Computed values

| compound | space group | theory | remark | result |
|---|---|---|---|---|
| PbCdSe₂ | R3̄m, #166 | PET-MAD-S 1.6 (machine-learned potential) | without LO-TO splitting | highest Γ-point phonon frequency 156 cm⁻¹ |
| In3GaN4 | P3m1 | r2SCAN | - | calculated energy band gap 0.25 eV |